DFT results

| Compound | Space group | Functional | Result |
|---|---|---|---|
| CaLaIr7 | R-3m | DFT-PBE | E_f -0.34 eV atom⁻¹ |
| rhombohedral rubidium hexafluoroniobate(V) | No. 148 | DFT-HSE06 | computed energy band gap 7.62 eV |
| rhombohedral GdHBr | No. 160 | r2SCAN+rVV10 | volume per atom 20.0 Å³ per atom |
| As2S3IBr2 | P1 | r2SCAN+D4 | crystallographic density D_x 3.70 g/cc |